Computed values

Sc₄Ag₄AlGa₃ (Imm2, orthorhombic)
functional: r²SCAN
avg. distance from Al to its 3 NNs: 2.576 Å